First-principles data

crystal, space group, case, method, remark, result
monoclinic Al5As6Ga3Sb2, "Cm, #8", "Sn atom occupying a Sb lattice site (next to 3 Al and 1 Ga), 1 in every 6 substituted", hybrid DFT (HSE06), -, calculated energy gap between occupied and unoccupied states 0.000 eV
orthorhombic HfO8SiTi2, "Imm2, #44", -, hybrid DFT (HSE06), -, cell parameter a 6.400 Å; length of lattice vector b 6.457 Å; c-axis lattice parameter 5.923 Å; ρ 5.838 g/cc; average nearest-neighbor distance 1.860 Å; minimum atomic pair distance r_min 1.770 Å
rhombohedral CN3Ti2V2, "R-3m, #166", "(11-20) facet, 5.9-Å-thick slab", DFT (r2SCAN), -, average nearest-neighbor distance 1.937 Å; separation of the film's two opposite outermost atomic planes 4.567 Å; minimum atomic pair distance r_min 1.870 Å
monoclinic Li8O16Se3Te, "P2, #3", "neutral Li vacancy defect (site 2 of 5), calculated in a cell of 28 atoms", mBJ, -, net magnetic moment of the simulation cell (spin only) 1 Bohr magnetons; max. atomic spin moment m_s 0.775 Bohr magnetons
HfTiVSe6, Cm, -, DFT (r2SCAN), -, net spin moment 0.14 Bohr magnetons per atom
L21 MnPd2Sn, -, "(110) facet, 6.7-Å-thick slab", DFT (r2SCAN), doubtful, degree of spin polarisation around E_F -9.61 %
cubic gallium mononitride, -, "Mn atom occupying a Ga lattice site, 1 in every 16 substituted", WC, -, net magnetic moment of the simulation cell (spin only) 4 Bohr magnetons; max. atomic spin moment m_s 3.634 Bohr magnetons
monoclinic Ba6FO5, "C2/m, #12", "(010) facet, 17.4-Å-thick slab", DFT (r2SCAN), -, electronic DOS in a window of about ±0.2 eV centered on the Fermi energy 0.281 states/eV per atom
monoclinic NbS8Se2W4, "Cm, #8", "neutral W vacancy defect (next to 4 S and 2 Se), 30-atom cell, μ_i = μ_i(pure element)", hybrid DFT (HSE06), doubtful: it includes the strain energy of another functional's geometry, E_form 6.26 eV
trigonal NiRh2Zn3, "P-3m1, #164", "(10-10) facet, 10.8-Å-thick slab", DFT (PBEsol), -, surface energy γ 2.20 J m⁻²
hexagonal GaInO3, "P63/mmc, #194", "Re atom occupying a Ga lattice site, 1 in every 6 substituted", DFT (PBEsol), "doubtful: the moment doesn't fit the electron count, so bands are partly filled on this k-mesh", net magnetic moment of the simulation cell (spin only) 3.496 Bohr magnetons; max. atomic spin moment m_s 2.474 Bohr magnetons
trigonal H2SSeY2, "P-3m1, #164", "(11-20) facet, 7.5-Å-thick slab", SG4, doubtful: it includes the strain energy of another functional's geometry, surface energy γ 1.12 J m⁻²
monoclinic Al2Sc3Zn4, "C2/m, #12", -, DFT (PBEsol), -, calculated energy gap 0.00 eV
cubic chromium(III) nitride, -, -, DFT (PBEsol), not the ground state, net spin moment 0.93 Bohr magnetons per atom
CrVO4-type indium orthophosphate, "Cmcm, #63", "Hg atom occupying an In lattice site, 1 in every 8 substituted", r²SCAN+rVV10, -, net magnetic moment of the simulation cell (spin only) 1 Bohr magnetons; max. atomic spin moment m_s 0.204 Bohr magnetons
orthorhombic CoMoNi2Si5, "Imm2, #44", -, DFT (PBEsol), -, electronic DOS in a window of about ±0.2 eV centered on the Fermi energy 0.546 states/eV per atom; VRH shear modulus G 68.91 GPa; Young's modulus E in the Hill approximation 183.8 GPa; polycrystalline Poisson's ratio ν (Hill average) 0.334; polycrystalline longitudinal sound velocity 6.932 km/s; polycrystalline shear wave velocity 3.463 km/s